Computed values

Crystal; Symmetry; System; Theory; Electron affinity [eV]
orthorhombic Se1 Sr3 Te2 (001); Immm; 20.6 Å slab; optB88-vdW; 2.47
trigonal Mg1 Se4 Te2 Zn5 (10-10); P31m; 12.4 Å slab; DFT (r2SCAN); 3.43
monoclinic Hg1 Li1 Te2 Tl1 (110); C2/m; 8.6 Å slab; DFT (r2SCAN); 3.64
monoclinic Br6 Li2 U1 (110); C2/m; 11.4 Å slab; TASK; 5.03